Calculated properties

a free-standing (111) film of 6 cation layers cut from monoclinic (P21/c) ZrO2, bare, doped with 1 Ti for Zr per 49 Å² cell, dopants in the middle layers / PBEsol on r2SCAN+rVV10 geometries (remark: not checked against measurements) / dopant solution energy (rutile TiO2 consumed, monoclinic ZrO2 formed) 0.302 eV per Ti / magnitude of the doping-induced change in the vacuum-level step 0.18 eV
T-phase (P42/nmc) Hf0.5Zr0.5O2 (101) film with 6 layers of metal ions and vacuum on both sides, indexed on a 3.6 × 3.6 × 5.2 Å cell, Hf and Zr in alternate planes, with 2 H2O taken up on each face, doped with 1 Ti for Hf per 45 Å² cell, dopants in the middle layers / LDA on r2SCAN+rVV10 geometries (remark: not checked against measurements; the doped film is only metastable) / dopant solution energy (rutile TiO2 consumed, monoclinic HfO2 formed) 0.111 eV per Ti
6-cation-layer rutile (P42/mnm) SnO2(110) slab in vacuum, 1 Ti_Sn in a bare 2×1 cell of 43 Å², dopants in the first cation layer / LDA on r2SCAN+rVV10 geometries (remark: not checked against measurements) / solution energy (taking up rutile TiO2 and giving off rutile SnO2) -0.112 eV per Ti / vacuum-level step change ΔΔE_vac (doped minus undoped, dopant side minus opposite side) -0.50 eV